DFT results

DFT (r2SCAN) predicts that the V_O–Nb_Hf center in monoclinic HfO2 (at the O site with 3 Hf neighbors (average distance 2.08 Å), spin moment 1 μB in the -2 charge state and 2 μB in the -3 charge state, with the -2 charge state in a metastable structure) (remark: the spin is unsure; from an extrapolated curve; such values missed their lab check) has a relaxation energy (charge -3, from the geometry of charge -2) of 0.80 eV and a Huang Rhys factor (charge -3, from the geometry of charge -2) of 26.